Calculated properties

| compound | symmetry | method | shortest Si–neighbor distance in the first coordination shell [angstrom] | longest Si bond length in the first coordination shell [angstrom] |
|---|---|---|---|---|
| Si2CGe | Cm | DFT (PBE) | 1.895 | 2.466 |